transition-state theory on optB88-vdW//r²SCAN+rVV10 run on amorphous Si3N4 with 4.3 NH2 and 4.3 NH per nm², reaction [C5H7O2]* + Mo(C6H6)2 → [C5H7O2]Mo(C6H6)* + C6H6 at a full inhibitor layer of acetylacetone (enol) (bound by Hacac + NH2* → C5H7O2* + NH3; 3.4 per nm²), 1.16 nm² cell, gas at 10 Pa (remark: not checked against measurements; from a constrained structure, not a true saddle; its edge-sharing tetrahedra may be unusually reactive; one patch of a glass that a learned potential made; the slab has a lower form; the top may be a constrained point on the way into the layer; with estimated vibrations) finished: Arrhenius activation energy for reaction from the adsorbed state (250 °C) = 1.53 eV, log10 of the forward rate constant from the adsorbed state (s⁻¹) at 250 °C = -2.5
transition-state theory on optB88-vdW//r²SCAN+rVV10 run on W (110), bare, reaction WF6 → WF5* + F* at a full inhibitor layer of aniline (bound by aniline → C6H6N* + ½ H2; 2.7 per nm²), less one molecule per cell,, 1.48 nm² cell, gas at 10 Pa (remark: not checked against measurements; with estimated vibrations) finished: Arrhenius activation energy for reaction from the adsorbed state (400 °C) = 0.19 eV, log10 of the forward rate constant from the adsorbed state (s⁻¹) at 400 °C = 11.8, log10(k_rev/s⁻¹) at 400 °C = 11.1, base-10 logarithm of the per-site forward rate in s⁻¹ at 400 °C, assuming no reverse reaction = 4.1
transition-state theory on rev-vdW-DF2//r²SCAN+rVV10 run on clean C54-TiSi₂(001), reaction Ru(EtCp)(dmpd) → Ru(EtCp)* + dmpd* (Ru(EtCp)(dmpd) = (2,4-dimethylpentadienyl)(ethylcyclopentadienyl)ruthenium), 1.57 nm² cell, gas at 10 Pa (remark: this method missed its lab check on sticking probabilities; a higher saddle may lie on the way; its electronic state is in doubt; the adsorbed molecule has a nearly broken bond; the saddle may be that of another motion; the slab has a lower form) finished: Arrhenius activation energy for reaction from the adsorbed state (250 °C) = 0.70 eV, log10 of the forward rate constant from the adsorbed state (s⁻¹) at 250 °C = 7.9
transition-state theory on optB88-vdW//r²SCAN+rVV10 run on clean c-TaN(100), distorted, reaction HfCl4 → HfCl3* + Cl* at a full inhibitor layer of 3-hexyne (bound by hexyne → C6H9* + ½ H2; 3.2 per nm²), 1.54 nm² cell, gas at 10 Pa (remark: not checked against measurements; from a constrained structure, not a true saddle; its electronic state is in doubt; the ideal slab's distortion is peculiar to this cell; the inhibitors move aside, over an unknown barrier; with estimated vibrations) finished: Arrhenius activation energy for reaction from the adsorbed state (250 °C) = 1.69 eV, log10 of the forward rate constant from the adsorbed state (s⁻¹) at 250 °C = -4.6, log10(k_rev/s⁻¹) at 250 °C = 7.2, base-10 logarithm of the per-site forward rate in s⁻¹ at 250 °C, assuming no reverse reaction = -12.3